DFT results

Task: estimate the rev-vdW-DF2 result for the (001) surface of monoclinic InGaO3 [C2/m] (17.7 Å film) (remark: doubtful: it includes the strain energy of another functional's geometry).
Answer: specific surface energy 1.6 J/m^2

Task: estimate the DFT-PBEsol result for a (11-20)-oriented surface of ordered Ga0.5Al0.5Sb [P3m1] (8.7 Å film).
Answer: electron affinity 4.0 eV

Q: What does DFT-PBEsol give for FePd2Co3Ni3 [P31m]?
A: The DOS spin polarization near EF is -65.81 %, the max. atomic spin moment ms is 2.799 Bohr magnetons and the formation energy referenced to the P3m1 phases of FeCoNi and PdCoNi is -20.97 meV atom⁻¹.

Q: What does DFT-r2SCAN give for hcp Tc [P63/mmc]?
A: The density of electronic states g(E) within roughly 0.2 eV on either side of the Fermi level is 0.922 states/eV per atom and the Fermi velocity averaged over the Fermi surface is 5.372 10⁵ m/s.